Simulation summary

formula  symmetry  case  method  lowest zone-centre optic mode frequency (negative when imaginary) [1/cm]
Li2CoCl4  Cmmm  +1.6% uniaxial strain along [100]  r2SCAN  -256.8
cubic C3Si5  #215  -  PET-OMAD-S (machine-learned potential)  236.6